Simulation summary

Crystal; Symmetry; System; Theory; Remark; Isotropic ⁶³Cu hyperfine coupling a [MHz]
sapphire (Al2O3); -; point defect Cu_Al, charge 0, spin 1, about C3 symmetry, nucleus: Cu with 6 O at 1.93 to 2.00 Å, part of the defect and with the most spin; DFT-HSE06; "transition-metal guests' couplings missed their lab check; much of the isotropic part may be the PAW potential's error; the orbital term is left out, and may be large"; -292
α-quartz SiO2; P3221; point defect Cu_Si, charge +1, spin 2, about C2 symmetry, nucleus: Cu with 4 O at 1.74 to 1.99 Å, part of the defect and with the most spin; PBEsol on HSE06 geometries; "transition-metal guests' couplings missed their lab check; a lower, rearranged state exists; much of the isotropic part may be the PAW potential's error; the orbital term is left out, and may be large"; -70.4
HfZrO4; Pc; Cu on Hf's site, polar orthorhombic phase, Hf and Zr in alternate (001) planes, charge -2, spin 1/2, about C1 symmetry, nucleus: Cu with 5 O at 1.99 to 2.21 Å, part of the defect and with the most spin; r2SCAN on HSE06 geometries; "transition-metal guests' couplings missed their lab check; much of the isotropic part may be the PAW potential's error; the orbital term is left out, and may be large"; -266